DFT results

Y2Pd2Cu3 [C2/m], (100) surface, 8.9 Å film by LDA => density of states within about 0.2 eV of the Fermi level 0.530 states/eV per atom
ScCoTiSi2 [C2/m] by LDA => density of states within about 0.4 eV of the Fermi level 0.677 states/eV per atom
Ga4Al3P3As4 [R3m, #160] by HSE06 => energy of formation -0.6 eV per atom
A15 Ta3Au [Pm-3n], Cr substituting for Au, 1 in 8 by r2SCAN+rVV10 => density of states within about 0.4 eV of the Fermi level 0.957 states/eV per atom
ZnAl4As4Se [R3m], (11-20) surface, 6.0 Å film by sX-LDA (remark: doubtful: it includes the strain energy of another functional's geometry) => surface energy 0.9 J/m²
MgPtO3 [R3c, #161], (11-20) slab, 7.7 Å thick film by r²SCAN => electron affinity 6.1 eV
La6SbBi5 [C2/m] by r²SCAN (remark: doubtful: it includes the strain energy of another functional's geometry) => energy of formation -1.3 eV per atom
MgIn2SiO6 [I4/m] by PBEsol => volume 10 Å³ per atom
Sr3Ir4Sn4 [I-42m, #121], neutral H_i defect, 33 atoms per supercell, pure elements as reference by vdW-DF-C09 (remark: doubtful: it includes the strain energy of another functional's geometry) => defect formation energy -0.2 eV
Np [P4/nmm] by HSE06 => calculated band gap 0.0 eV [experiment: band gap 0 eV (β, metallic, no gap)]
Cs2MnBr6 [Fm-3m], (111) surface, 12.2 Å film by HISS (remark: doubtful: it includes the strain energy of another functional's geometry) => surface energy 0.1 J/m²
MgZn6Se7 [R3m], neutral Zn vacancy (site 3 of 6), 42-atom cell, from the pure elements by PBEsol+D3(BJ) (remark: doubtful: it includes the strain energy of another functional's geometry) => defect formation energy 3.6 eV
Zn4HgSeTe4 [P1] by r²SCAN => hole mass (harmonic mean over directions) 0.204 m_e, energy of mixing from Zn5SeTe4 and Hg5SeTe4 in the I-4 structure 4.630 meV/atom
Fr2MoAgBr6 [Fm-3m, #225], Rb_Fr defect, 1 out of 8 by r²SCAN => net spin moment of the cell 12 μB, largest spin moment on one atom 2.532 μB
Zr6AuGa [Pm-3], Si substituting for Ga, 1 in 4 by MACE-MPA-0 (machine-learned potential) => substitution energy -0.3 eV
YCr4Cu3O12 [Im-3] by r²SCAN (remark: doubtful) => density of states within about 0.4 eV of the Fermi level 0.357 states/eV per atom, spin polarisation near the Fermi level 59.38 %, largest spin moment on one atom 1.977 μB
magnesium zirconate (MgZrO3) [R-3, #148], (11-20) slab, 10.7 Å thick film by r²SCAN => surface energy 1.7 J/m²
ScAu2Si [Cmcm, #63] by BEEF-vdW => calculated band gap 0.0 eV
CaIr2RhAl4 [R-3m, #166], (10-10) slab, 6.1 Å thick film by HSE06 (remark: doubtful: it includes the strain energy of another functional's geometry) => surface energy 1.6 J/m²
VGa3 [I4/mmm], (100) surface, 7.4 Å film by HSE06 => calculated band gap 0.0 eV
Fr2AgF6 [Fm-3m], neutral Cu interstitial, 36-atom cell by HSE06 => largest spin moment on one atom 1.193 μB
In3Al4P2As5 [Cm, #8] by r2SCAN+D3(BJ)-ATM => mean electron mass 0.12 electron masses
BiAs2S4 [P1, #1], Te_As defect (site 4 of 4), 1 out of 8 by PBEsol => net spin moment of the cell 1 μB, largest spin moment on one atom 0.204 μB
Ti3V2C5, (010) film, about 8 Å thick, with Zr for the outermost Ti by BLYP => density of states within about 0.2 eV of the Fermi level 0.272 states/eV per atom